{"formula": "strontium dialuminate", "sg": "C2/c", "xc": "an estimate of Ce³⁺'s light (r2SCAN+U ΔSCF and a learned potential's force constants)", "predicted Stokes shift ΔS of the Ce³⁺ activator [eV]": 0.18, "predicted full width at half maximum of each of the two Ce³⁺ emission sub-bands at 300 K [meV]": 174}